First-principles data

bilayer of BiTeI (Te-Bi-I from the bottom) on BiTeI (I-Bi-Te from the bottom) in AcB BcA stacking, site letters run upward through the stack, cations lowercase and anions uppercase / optB86b-vdW (remark: not checked against measurements; sensitive to the choice of valence shells) / energy relative to AcB CaB stacking 130.32 meV per unit cell / interlayer separation measured between the facing planes of atoms 3.984 Å